Simulation summary

Q: What does vdW-DF-C09 give for Mn substituting for Co (6-fold site) in Co2Al5 (P63/mmc) (1 in 8) (remark: doubtful: it includes the strain energy of another functional's geometry)?
A: The energy of substitution is 1.73 eV.

Task: estimate the CAM-B3LYP result for a neutral Te interstitial in Cd2Zn2Se3Te (Pm) (32-atom cell).
Answer: theoretical maximum bandgap in the neighbourhood of the Fermi energy 3.970 eV and theoretical E_gap (HOMO-LUMO) 3.970 eV

Task: estimate the BEEF-vdW result for a (101)-cut slab of Ta4PtNi (thickness ≈ 8 Å, Pd substituted for the outermost Ni).
Answer: average DOS within approximately ±0.2 eV of the Fermi level 1.019 states/eV per atom

Q: What does SCAN give for In6Al3GaP4As6 (Pm) (remark: doubtful: it includes the strain energy of another functional's geometry)?
A: The alloy formation enthalpy from the R3m parent compounds In3Ga2P2As3 and In3Al2P2As3 is -2.585 meV/atom.

Task: estimate the r2SCAN+SOC result for Ag5SnSe6 (010) (C2/m) (thickness t = 11.6 Å).
Answer: average DOS within approximately ±0.2 eV of the Fermi level 0.488 states/eV per atom

Q: What does HSE06 give for RuNi2Pt2Pd (I-4m2)?
A: The spin polarization near the Fermi level is -20.67 % and the largest on-site spin moment is 1.867 μB.

Task: estimate the LDA result for Sn4S3Se3Te2 (Pm).
Answer: average DOS within approximately ±0.4 eV of the Fermi level 0.232 states/eV per atom

Q: What does r2SCAN+D3(BJ)-ATM give for NbVMo3 (Cmcm)?
A: The formation energy per atom is -0.10 eV atom⁻¹.

Task: estimate the r2SCAN result for Te substituting for As in B4P2AsSb (P-4m2) (1 in 8).
Answer: theoretical maximum bandgap in the neighbourhood of the Fermi energy 0.792 eV and theoretical E_gap (HOMO-LUMO) 0.000 eV

Q: What does HSEsol give for VIr8 (110) (I4/mmm) (thickness t = 11.4 Å) (remark: doubtful: it includes the strain energy of another functional's geometry)?
A: The surface energy per unit area is 3.47 J/m².

Q: What does HISS give for TlGeSbBr6 (11-20) (P312) (thickness t = 3.6 Å) (remark: doubtful: the cells may differ in a second way, such as a distortion that only some of them made, so their differences needn't come from the stated change)?
A: The theoretical electronic band gap is 3.29 eV.

Q: What does LDA give for a neutral N interstitial in Hf2TiPt9 (P4/mmm) (vs. pure elements, 24 atoms/cell) (remark: doubtful: it includes the strain energy of another functional's geometry)?
A: The formation energy E_f is 1.05 eV.

Task: estimate the r2SCAN+rVV10 result for Sc2MnRh3 (Cmmm).
Answer: average DOS within approximately ±0.2 eV of the Fermi level 0.290 states/eV per atom, spin polarization near the Fermi level 20.38 % and largest on-site spin moment 4.099 μB

Q: What does HSE06 give for GdMnSb2O8 (P2)?
A: The net spin moment is 0.92 μB/atom.

Task: estimate the BEEF-vdW result for Zr3Ti2NbNi9 (Cm).
Answer: average DOS within approximately ±0.4 eV of the Fermi level 0.900 states/eV per atom

Task: estimate the PBEsol result for Fe substituting for Ni (site 1 of 3) in Mg2CeNi9 (R-3m) (1 in 36) (remark: doubtful).
Answer: net magnetic moment of the simulation cell (spin only) 7.693 μB